Computed values

Crystal, Method, Remark, "Relative energy of substitutional Si, referenced to the most stable Si state there [eV]", "Relative energy of the substitutional Si–vacancy pair on Rh sites, referenced to the most stable Si state there [eV]", "ΔE_int for Si (interstitial or interstitialcy, relative to the most stable Si state there) [eV]"
Si diffusion along the Σ5(310)[001] STGB in fcc Rh, RPBE, the same calculation in r2SCAN missed its lab check, 0.01, 1.11, 0.00